| crystal | space group | case | functional | remark | average electron effective mass [m0] |
|---|---|---|---|---|---|
| InAlSeTe | P3m1 | +1.6% biaxial strain in the (0001) plane | DFT-LDA | doubtful: the gap is so narrow that the bands may be inverted | 0.08 |